First-principles data

Compound & System & Functional & Remark & Au 4f BE shift referenced to the gold-on-silicon defect with charge -1 [eV] \\
\hline
Si (elemental silicon) & substitutional Au impurity paired with a substitutional Sn impurity (Au$_{Si}$–Sn$_{Si}$), charge -1, atom: Au with 3 Si at 2.36 Å and 1 Sn at 2.64 Å, part of the defect & PBEsol ΔSCF on r²SCAN geometries & such values missed their lab check, which had only other elements; the reference defect: the ground state's spin is unsure; one k-point can split like atoms by about 0.3 eV; the frozen core may make Au's shifts too large; less sure, as charge may have moved towards the hole & -0.15 \\